{"formula": "(O2)_i in amorphous In–Ga–Zn–O (In:Ga:Zn = 1:3:2)", "case": "mean over sites beside voids", "xc": "DD-PBE0 + transition-state theory with r2SCAN prefactors", "remark": "a learned potential made the glass; not checked against measurements; it may sooner change its charge at most sites; a lower hop is often missed; one hop doesn't show how mobile it is", "log₁₀(k/s⁻¹) of the lowest-barrier O2 migration hop at 100 °C, q = 0": -13.1, "log₁₀(k/s⁻¹) of the lowest-barrier O2 migration hop at 250 °C, q = 0": -5.8, "log₁₀(k/s⁻¹) of the lowest-barrier O2 migration hop at 400 °C, q = 0": -1.8}
{"formula": "clean MgO(100)", "case": "Ta atom (bonded to 5 Cl, and to O of the surface) of intact adsorbed TaCl5, surface coverage 0.71 nm⁻²", "xc": "HSE06 ΔSCF on r2SCAN+rVV10 geometries", "remark": "its lab check passed, but had no case like this; its calibration, in a metal, may not carry over; a bond of the surface opens; less sure, as electrons probably drifted into a level that the hole pulls down; less sure for a transition metal in a compound", "BE(Ta 4f7/2) relative to E_vac of the surface prior to adsorption (single-line experimental calibration) [eV]": 31.41}
{"formula": "cubic CdTe", "case": "Si_Cd center", "xc": "DD-RSH-CAM", "Si–Te nearest-neighbour bond length for charge +2 [Å]": 2.54, "off-center displacement of Si (charge state +2) [Å]": 0.01, "Si–Te nearest-neighbour bond length for charge +1 [Å]": 2.64, "off-center displacement of Si (charge state +1) [Å]": 0.12, "Si–Te nearest-neighbour bond length for charge 0 [Å]": 2.75, "off-center displacement of Si (charge state 0) [Å]": 0.30}
{"formula": "amorphous InGaZnO_x (In/Ga/Zn molar ratio 2/1/1)", "case": "O atom (neighbours In at 2.02 Å (which has 5 O), In at 2.06 Å (6 O), In at 2.12 Å (6 O)), pristine, quenched model 6, 1 eV broadening, energies calibrated against the measured ZnO peak", "xc": "r2SCAN with half a core hole", "remark": "not checked against measurements; a learned potential made the glass", "O K-edge XANES peak height (absolute cross section, peak 1 of 4) [Mb]": 0.97, "peak absorption cross section at the oxygen K edge (2nd peak out of 4) [Mb]": 0.81, "σ_abs at the 3rd of 4 O K-edge peaks [Mb]": 1.00, "O K-edge absorption cross section at the 4th of 4 peaks [Mb]": 0.56}
{"formula": "the aqueous cleavage of the Si-O bond of Si(OH)2F-OSiH3 (a cluster model of SiO2) by HF2⁻", "case": "4 further explicit waters, etchant at 1 mol/L, associative path", "xc": "r2SCAN-D4/SMD//B3LYP-D4", "remark": "this method missed its lab check", "Gibbs free energy barrier at 25 °C (largest rise from the reactants or any preceding minimum) [kJ/mol]": 24.4, "log10 of the reaction rate per bond in 1/s from the Eyring equation at 25 °C with 1 M etchant": 8.5}
{"formula": "Si2CN4", "sg": "Aea2", "case": "vanadium (V, which isn't a vacancy) on C's site", "xc": "HSE06 hybrid DFT", "remark": "this method missed its lab check on levels", "zero-phonon line (ZPL) for electron capture at q = +1 [eV]": 3.58, "reorganisation energy λ for electron capture by a centre of charge +1 [eV]": 0.97, "average phonon energy ⟨ħω⟩ for electron trapping at a defect of charge +1 [meV]": 108, "classical energy barrier to non-radiative electron capture by the defect in charge state +1 [eV]": 1.75, "vertical emission energy for radiative electron capture by the +1 state [eV]": 2.61, "FWHM at room temperature of the luminescence from electron capture by a centre of charge +1 [eV]": 0.77}
{"formula": "Ti2AlN", "sg": "P63/mmc", "case": "MAX-phase structure, in tension along [2-1-10], other stresses relaxed", "xc": "r2SCAN meta-GGA", "length of the most stretched Al–Al bond at 12.5% tensile strain [Å]": 3.348, "length of the most stretched Al–Al bond at 15% tensile strain [Å]": 3.423, "length of the most stretched Al–Al bond at 17.5% tensile strain [Å]": 3.497}
{"formula": "GeS2 (amorphous)", "case": "reaction S-S + HBr → S-Br + H-S of one molecule with one S-S bond, one 2.05 Å S–S bond picked for a low transition state, attacked S bonded to 1 S and 1 Ge, leaving S bonded to 1 S and 1 Ge at 101° to the bond", "xc": "transition-state theory on r2SCAN+rVV10", "remark": "not checked against measurements; a learned potential made the glass; other bonds change too; the highest of 2 saddles; no tunnelling or back reaction", "log10(A/s⁻¹) at 900 °C (ZPE term included in A)": 13.1}